Calculated properties

interstitial O in a heterostructure of monoclinic HfO2(010) between TiN(001) electrodes carrying 7.5 extra O per square nanometre, in the electrode's outer plane at interface 1, 9.4×10¹³ per cm² / r²SCAN (remark: one site in one model; the defect moves or rebonds away from this site; includes a wider rearrangement of the stack; only its sign was checked against measurements) / shift in electron barrier height (positive if the EWF increases): -0.01 eV
clean TiN(100), C atom (in C9H24HfN3; bonded to 3 H and N; one of 3 alike) of the adsorbed product of the step Hf(NEtMe)4 → Hf(NEtMe)3* + NEtMe*, coverage 0.86 per nm² / PBEsol ΔSCF on r2SCAN+rVV10 geometries (remark: not checked against measurements; the product may have lower forms; the hole is probably overscreened in this small cell) / core-level C 1s binding-energy shift (relative to C bonded to 3 H and N in gaseous Hf(NEtMe)4, after adding the adsorbate-free surface's work function): -1.29 eV